Calculated properties

Compound & Symmetry & System & Theory & Result \\
\hline
SmAsO4 & I41/a & -3.6% uniaxial strain along [100], other dimensions held & DFT (PBEsol) & average nearest-neighbour interatomic distance 1.817 Å; d$_{min}$(O–first shell) 1.710 Å; maximum distance from O to its first-shell neighbors 1.713 Å \\
rhombohedral CoNiSi$_{4}$ & R$\bar{3}$m, rhombohedral & under uniaxial strain of +1.5% in the [0001] direction, other dimensions fixed & DFT (PBEsol) & average nearest-neighbour interatomic distance 2.306 Å; d$_{min}$(Ni–first shell) 2.330 Å; maximum distance from Ni to its first-shell neighbors 2.373 Å \\
tetragonal Sn$_{3}$In$_{2}$O$_{6}$ & I4/mmm, tetragonal & fixed Pb$_{3}$In$_{2}$O$_{6}$ cell & r2SCAN meta-GGA & average nearest-neighbour interatomic distance 2.156 Å; average distance from the Sn site to its first coordination shell 2.534 Å \\
tetragonal HgBr & I4/mmm, tetragonal & [110], [001] shear strain component = +1.12% & r²SCAN+D3(BJ) & average nearest-neighbour interatomic distance 2.589 Å; d$_{min}$(Br–first shell) 2.589 Å; maximum distance from Br to its first-shell neighbors 2.589 Å \\
HfZr2TiSi4 & Pm & +2% uniaxial strain along [001], other dimensions held & DFT (PBE) & average nearest-neighbour interatomic distance 2.589 Å; d$_{min}$(Hf–first shell) 2.701 Å; maximum distance from Hf to its first-shell neighbors 2.920 Å \\
C & Fd-3m & +1.8% shear strain between [110] and [001] & DFT (PBEsol) & average nearest-neighbour interatomic distance 1.528 Å; d$_{min}$(C–first shell) 1.528 Å; maximum distance from C to its first-shell neighbors 1.550 Å \\
VGe$_{2}$As & - & free-standing 2D crystal, ε$_{biax}$ = -1% in plane & DFT (PBE) & average nearest-neighbour interatomic distance 2.502 Å; vertical distance between the top and bottom atoms 4.152 Å; d$_{min}$(As–first shell) 2.444 Å; maximum distance from As to its first-shell neighbors 2.728 Å \\
monoclinic Ni$_{2}$Cu$_{3}$ & C2/m, monoclinic & under uniaxial strain of -3% in the [100] direction, other dimensions fixed & r2SCAN meta-GGA & average nearest-neighbour interatomic distance 2.421 Å; d$_{min}$(Ni–first shell) 2.424 Å; maximum distance from Ni to its first-shell neighbors 2.507 Å \\
rhombohedral ordered Al$_{0.5}$Ga$_{0.5}$N & R$\bar{3}$m, rhombohedral & fixed ScGaN$_{2}$ cell & DFT (PBEsol) & average nearest-neighbour interatomic distance 2.160 Å; mean distance d$_{avg}$ of the 6 nearest atoms from the Al site 2.145 Å \\
hexagonal Cu$_{12}$AlZnBi$_{2}$ & P$\bar{6}$m2, hexagonal & under uniaxial strain of -2.4% in the [11$\bar{2}$0] direction, other dimensions fixed & DFT (PBEsol) & average nearest-neighbour interatomic distance 2.539 Å; d$_{min}$(Al–first shell) 2.607 Å; maximum distance from Al to its first-shell neighbors 2.744 Å \\
ZrTiS4 & P-3m1 & +3% biaxial strain in the (0001) plane, other dimensions held & PBE+D3(BJ) & average nearest-neighbour interatomic distance 2.511 Å; d$_{min}$(Zr–first shell) 2.552 Å; maximum distance from Zr to its first-shell neighbors 2.552 Å \\
CdBr$_{2}$ & - & free-standing 2D crystal & r2SCAN meta-GGA & average nearest-neighbour interatomic distance 2.626 Å; vertical distance between the top and bottom atoms 3.242 Å; lattice parameter a 4.132 Å; mean distance d$_{avg}$ of the 4 nearest atoms from the Cd site 2.626 Å \\
ZrTiO4 & Pc & on the lattice of HfZrO4 & DFT (PBEsol) & average nearest-neighbour interatomic distance 1.920 Å; mean distance d$_{avg}$ of the 7 nearest atoms from the Ti site 2.154 Å \\
GeSb$_{2}$Te$_{4}$ & - & free-standing 2D crystal & DFT (PBEsol) & average nearest-neighbour interatomic distance 2.965 Å; vertical distance between the top and bottom atoms 10.75 Å; lattice parameter a 4.217 Å; mean distance d$_{avg}$ of the 6 nearest atoms from the Ge site 2.955 Å \\
orthorhombic MoW$_{2}$O$_{9}$ & Cmmm, orthorhombic & under uniaxial strain of +3% in the [001] direction, other dimensions fixed & r2SCAN meta-GGA & average nearest-neighbour interatomic distance 1.913 Å; d$_{min}$(Mo–first shell) 1.897 Å; maximum distance from Mo to its first-shell neighbors 1.954 Å \\
trigonal GeBi$_{2}$Sb$_{2}$Te$_{7}$ & P3m1, trigonal & ε$_{biax}$ = +1.5% in the (0001) plane, all other strains zero & rev-vdW-DF2 & average nearest-neighbour interatomic distance 3.076 Å; d$_{min}$(Sb–first shell) 3.051 Å; maximum distance from Sb to its first-shell neighbors 3.222 Å \\